Computed values

crystal	symmetry	system	method	remark	result
ferroelectric orthorhombic hafnium oxide	-	C-for-O substitution (C_{O}), at the O site with 3 Hf neighbors (average distance 2.10 Å), spin moment 0 μB in the 0 charge state and 1 μB in the -1 charge state, with the -1 charge state in a metastable structure	DD-r²SCAN	a lower electronic state was found; such values missed their lab check	lattice relaxation energy in charge state 0, starting from the relaxed structure of charge state -1 1.27 eV; lattice relaxation energy in charge state -1, starting from the relaxed structure of charge state 0 3.40 eV
sapphire (alumina)	-	Mo interstitial (Moᵢ), net spin moment: 1 μB for charge +1, 0 μB for charge 0	HSE	such values missed their lab check	lattice relaxation energy in charge state +1, starting from the relaxed structure of charge state 0 1.11 eV; Huang-Rhys parameter for charge state +1, from the relaxed geometry of charge state 0 13; effective phonon energy at charge +1, +1/0 configuration coordinate 80 meV; lattice relaxation energy in charge state 0, starting from the relaxed structure of charge state +1 1.10 eV; Huang-Rhys parameter for charge state 0, from the relaxed geometry of charge state +1 13; effective phonon energy at charge 0, +1/0 configuration coordinate 79 meV
4H-silicon carbide	-	C self-interstitial complexed with a C self-interstitial (Cᵢ–Cᵢ), net spin moment: 1 μB for charge +1, 0 μB for charge 0	DD-r²SCAN	such values missed their lab check	lattice relaxation energy in charge state +1, starting from the relaxed structure of charge state 0 0.45 eV; Huang-Rhys parameter for charge state +1, from the relaxed geometry of charge state 0 5.7; effective phonon energy at charge +1, +1/0 configuration coordinate 73 meV; lattice relaxation energy in charge state 0, starting from the relaxed structure of charge state +1 0.51 eV; Huang-Rhys parameter for charge state 0, from the relaxed geometry of charge state +1 6.0; effective phonon energy at charge 0, +1/0 configuration coordinate 81 meV
wurtzite aluminum nitride	P6₃mc	Se-for-N substitution (Se_{N}), net spin moment: 0 μB for charge +1, 1 μB for charge 0	HISS	from an extrapolated curve; such values missed their lab check	lattice relaxation energy in charge state 0, starting from the relaxed structure of charge state +1 1.31 eV; Huang-Rhys parameter for charge state 0, from the relaxed geometry of charge state +1 23
low quartz (silica)	-	C-for-O substitution complexed with a P-for-Si substitution (C_{O}–P_{Si}), net spin moment: 1 μB for charge 0, 0 μB for charge -1	HISS	such values missed their lab check	lattice relaxation energy in charge state 0, starting from the relaxed structure of charge state -1 1.28 eV; Huang-Rhys parameter for charge state 0, from the relaxed geometry of charge state -1 23; effective phonon energy at charge 0, 0/-1 configuration coordinate 47 meV; lattice relaxation energy in charge state -1, starting from the relaxed structure of charge state 0 1.28 eV; Huang-Rhys parameter for charge state -1, from the relaxed geometry of charge state 0 22; effective phonon energy at charge -1, 0/-1 configuration coordinate 49 meV
sinoite (disilicon dinitride oxide)	-	Cu-for-Si substitution (Cu_{Si}), net spin moment: 3 μB for charge 0, 2 μB for charge -1	HISS	such values missed their lab check	lattice relaxation energy in charge state 0, starting from the relaxed structure of charge state -1 0.95 eV; Huang-Rhys parameter for charge state 0, from the relaxed geometry of charge state -1 17; effective phonon energy at charge 0, 0/-1 configuration coordinate 48 meV; lattice relaxation energy in charge state -1, starting from the relaxed structure of charge state 0 1.05 eV; Huang-Rhys parameter for charge state -1, from the relaxed geometry of charge state 0 17; effective phonon energy at charge -1, 0/-1 configuration coordinate 52 meV
tetragonal SrTiO3	I4/mcm	Tc on Ti's site, net spin 1 μB at charge +2 and 2 μB at charge +1	DD-r²SCAN	depends on the cell's size; may include a distortion of the host itself; such values missed their lab check	lattice relaxation energy in charge state +2, starting from the relaxed structure of charge state +1 0.90 eV; Huang-Rhys parameter for charge state +2, from the relaxed geometry of charge state +1 23; effective phonon energy at charge +2, +2/+1 configuration coordinate 31 meV; lattice relaxation energy in charge state +1, starting from the relaxed structure of charge state +2 0.93 eV; Huang-Rhys parameter for charge state +1, from the relaxed geometry of charge state +2 23; effective phonon energy at charge +1, +2/+1 configuration coordinate 32 meV
wurtzite zinc oxide	-	In-for-Zn substitution complexed with the Zn vacancy (In_{Zn}–V_{Zn}), net spin moment: 2 μB for charge +1, 1 μB for charge 0	r²SCAN	one charge would lose its carrier to a band; depends on the cell's size; such values missed their lab check	lattice relaxation energy in charge state +1, starting from the relaxed structure of charge state 0 0.23 eV; Huang-Rhys parameter for charge state +1, from the relaxed geometry of charge state 0 4.8; effective phonon energy at charge +1, +1/0 configuration coordinate 11 meV; lattice relaxation energy in charge state 0, starting from the relaxed structure of charge state +1 0.23 eV; Huang-Rhys parameter for charge state 0, from the relaxed geometry of charge state +1 5.0; effective phonon energy at charge 0, +1/0 configuration coordinate 12 meV
ordered Hf₀.₅Zr₀.₅O₂	Pc	F-for-O substitution complexed with the H interstitial (F_{O}–Hᵢ), on the O sublattice with 1 Hf and 2 Zr neighbours, average bond length 2.11 Å, total magnetization 1 μB for q = +1 and 0 μB for q = 0, in a metastable structure at q = 0	r²SCAN	one charge is never the lowest (negative U); from an extrapolated curve; such values missed their lab check	lattice relaxation energy in charge state 0, starting from the relaxed structure of charge state +1 1.10 eV; Huang-Rhys parameter for charge state 0, from the relaxed geometry of charge state +1 38
cubic gallium arsenide	-	N-for-As substitution complexed with the As vacancy (N_{As}–V_{As}), net spin moment: 0 μB for charge +3, 1 μB for charge +2	DD-r²SCAN	one charge is never the lowest (negative U); such values missed their lab check	lattice relaxation energy in charge state +3, starting from the relaxed structure of charge state +2 0.45 eV; Huang-Rhys parameter for charge state +3, from the relaxed geometry of charge state +2 35; effective phonon energy at charge +3, +3/+2 configuration coordinate 13 meV; lattice relaxation energy in charge state +2, starting from the relaxed structure of charge state +3 0.33 eV; Huang-Rhys parameter for charge state +2, from the relaxed geometry of charge state +3 28; effective phonon energy at charge +2, +3/+2 configuration coordinate 11 meV
diamond cubic Si	Fd-3m	C on Si's site next to interstitial F, net spin 1 μB at charge 0 and 0 μB at charge -1, in a metastable form at charge -1	r²SCAN	one charge is never the lowest (negative U); one charge would lose its carrier to a band; such values missed their lab check	lattice relaxation energy in charge state 0, starting from the relaxed structure of charge state -1 0.20 eV; Huang-Rhys parameter for charge state 0, from the relaxed geometry of charge state -1 9.5; effective phonon energy at charge 0, 0/-1 configuration coordinate 21 meV; effective phonon energy at charge -1, 0/-1 configuration coordinate 21 meV; FWHM at 0 K of the luminescence from hole capture by a centre of charge -1 0.17 eV
InGaZnO₄ (IGZO)	P2/m	Mg-for-Zn substitution complexed with the F interstitial (Mg_{Zn}–Fᵢ), ordered cations, spin moment of 1 μB in the 0 charge state and 0 μB in the -1 charge state	DD-r²SCAN	the same atoms are lower as another defect; such values missed their lab check	lattice relaxation energy in charge state 0, starting from the relaxed structure of charge state -1 1.22 eV; Huang-Rhys parameter for charge state 0, from the relaxed geometry of charge state -1 49; effective phonon energy at charge 0, 0/-1 configuration coordinate 21 meV; lattice relaxation energy in charge state -1, starting from the relaxed structure of charge state 0 1.89 eV; Huang-Rhys parameter for charge state -1, from the relaxed geometry of charge state 0 52; effective phonon energy at charge -1, 0/-1 configuration coordinate 34 meV
cubic diamond (carbon)	-	substitutional Co atom (Co_{C}), net spin moment: 1 μB for charge 0, 2 μB for charge -1	HSE	such values missed their lab check	lattice relaxation energy in charge state 0, starting from the relaxed structure of charge state -1 0.23 eV; Huang-Rhys parameter for charge state 0, from the relaxed geometry of charge state -1 4.5; effective phonon energy at charge 0, 0/-1 configuration coordinate 52 meV; lattice relaxation energy in charge state -1, starting from the relaxed structure of charge state 0 0.23 eV; Huang-Rhys parameter for charge state -1, from the relaxed geometry of charge state 0 4.3; effective phonon energy at charge -1, 0/-1 configuration coordinate 53 meV
hexagonal lanthanum oxide	P-3m1	Sb-for-La substitution (Sb_{La}), total magnetization (μB): 1 for q = -1, 0 for q = -2, metastable minimum for q = -2	DD-r²SCAN	one charge is never the lowest (negative U); such values missed their lab check	lattice relaxation energy in charge state -1, starting from the relaxed structure of charge state -2 1.21 eV; Huang-Rhys parameter for charge state -1, from the relaxed geometry of charge state -2 44; effective phonon energy at charge -1, -1/-2 configuration coordinate 23 meV; lattice relaxation energy in charge state -2, starting from the relaxed structure of charge state -1 1.35 eV; Huang-Rhys parameter for charge state -2, from the relaxed geometry of charge state -1 46; effective phonon energy at charge -2, -1/-2 configuration coordinate 25 meV
monoclinic gallium oxide	-	Ca-for-Ga substitution (Ca_{Ga}), Ga site type: 6 × O at mean 2.00 Å, spin polarization 1 μB at q = 0 and 0 μB at q = -1	DD-r²SCAN	such values missed their lab check	lattice relaxation energy in charge state 0, starting from the relaxed structure of charge state -1 1.21 eV; Huang-Rhys parameter for charge state 0, from the relaxed geometry of charge state -1 34; effective phonon energy at charge 0, 0/-1 configuration coordinate 30 meV; lattice relaxation energy in charge state -1, starting from the relaxed structure of charge state 0 1.45 eV; Huang-Rhys parameter for charge state -1, from the relaxed geometry of charge state 0 36; effective phonon energy at charge -1, 0/-1 configuration coordinate 36 meV
cubic Y2O3	Ia-3	Ge on Y's site, on the Y site with 6 O neighbours at a mean 2.28 Å, net spin 0 μB at charge -1 and 1 μB at charge -2, in a metastable form at charge -1	HISS	such values missed their lab check	lattice relaxation energy in charge state -1, starting from the relaxed structure of charge state -2 1.58 eV
wurtzite gallium nitride	-	Ca-for-Ga substitution complexed with a P-for-N substitution (Ca_{Ga}–P_{N}), total magnetization (μB): 0 for q = +3, 1 for q = +2, metastable minimum for q = +3	HISS	it has rearranged away from the named sites; one charge is never the lowest (negative U); the same atoms are lower as another defect; such values missed their lab check	lattice relaxation energy in charge state +3, starting from the relaxed structure of charge state +2 0.64 eV; Huang-Rhys parameter for charge state +3, from the relaxed geometry of charge state +2 17; effective phonon energy at charge +3, +3/+2 configuration coordinate 31 meV; lattice relaxation energy in charge state +2, starting from the relaxed structure of charge state +3 0.71 eV; Huang-Rhys parameter for charge state +2, from the relaxed geometry of charge state +3 20; effective phonon energy at charge +2, +3/+2 configuration coordinate 32 meV
monoclinic zirconia	-	Cd-for-Zr substitution (Cd_{Zr}), net spin moment: 2 μB for charge +2, 1 μB for charge +1	DD-r²SCAN	the same atoms are lower as another defect; from an extrapolated curve; such values missed their lab check	lattice relaxation energy in charge state +2, starting from the relaxed structure of charge state +1 1.12 eV; Huang-Rhys parameter for charge state +2, from the relaxed geometry of charge state +1 31
cubic boron phosphide	-	Sn-for-P substitution (Sn_{P})	DD-RSH-CAM	unreliable, as a larger cell changes the relaxation energy greatly; this method missed its lab check on levels	relaxation energy for electron capture in charge state 0 0.14 eV
rhombohedral lanthanum aluminate	R-3c	H interstitial (Hᵢ), net spin moment: 1 μB for charge 0, 0 μB for charge -1	HISS	one charge is never the lowest (negative U); such values missed their lab check	lattice relaxation energy in charge state 0, starting from the relaxed structure of charge state -1 1.48 eV; lattice relaxation energy in charge state -1, starting from the relaxed structure of charge state 0 2.23 eV
rutile (titanium dioxide)	-	Re-for-Ti substitution (Re_{Ti}), total magnetization (μB): 1 for q = +2, 2 for q = +1, metastable minimum for q = +1	r²SCAN	depends on the cell's size; such values missed their lab check	lattice relaxation energy in charge state +2, starting from the relaxed structure of charge state +1 0.71 eV; Huang-Rhys parameter for charge state +2, from the relaxed geometry of charge state +1 13; effective phonon energy at charge +2, +2/+1 configuration coordinate 43 meV; effective phonon energy at charge +1, +2/+1 configuration coordinate 41 meV
bixbyite indium oxide	-	N interstitial (Nᵢ), net spin moment: 1 μB for charge +2, 2 μB for charge +1	HISS	such values missed their lab check	lattice relaxation energy in charge state +2, starting from the relaxed structure of charge state +1 3.11 eV
alpha-quartz germanium dioxide	P3₁21	Al-for-Ge substitution (Al_{Ge}), total magnetization (μB): 2 for q = +1, 1 for q = 0, metastable minimum for q = 0	HISS	such values missed their lab check	lattice relaxation energy in charge state +1, starting from the relaxed structure of charge state 0 1.32 eV; Huang-Rhys parameter for charge state +1, from the relaxed geometry of charge state 0 35; effective phonon energy at charge +1, +1/0 configuration coordinate 32 meV; lattice relaxation energy in charge state 0, starting from the relaxed structure of charge state +1 1.68 eV; Huang-Rhys parameter for charge state 0, from the relaxed geometry of charge state +1 37; effective phonon energy at charge 0, +1/0 configuration coordinate 41 meV
zinc-blende GeSi	F-43m	Pt on Si's site	HSE	unreliable, as a larger cell changes the relaxation energy greatly	lattice relaxation energy for hole capture by the -1 charge state 0.12 eV